DFT results

Crystal & System & Theory & Remark & Core-level Hf 4f7/2 binding-energy shift (relative to the substrate's own line) [eV] & Initial-state part of the Hf 4f7/2 shift (relative to the substrate's own line) [eV] & Final-state (screening) part of the Hf 4f7/2 shift (relative to the substrate's own line) [eV] \\
\hline
amorphous HfO$_{2}$ surface at a coverage of 6.7 F atoms per nm² & surface Hf atom (bonded to 4 O and 2 F, and to Cl of the adsorbate; 3.2 Å below the adsorbate-free surface's top heavy atom) beside intact adsorbed HfCl4, areal coverage of 0.84 per square nanometer & r2SCAN ΔSCF on r2SCAN+rVV10 geometries & its lab check passed, but had no case like this; one small patch, and a learned potential made the glass; the surface is metastable, as it has a lower form; a bond of the surface opens; less sure for a transition metal in a compound & 0.82 & 0.73 & 0.09 \\